Calculated properties

[hybrid DFT (HSE06)] InGa2AlO6 (P2_1/m): computed band gap = 4.2 eV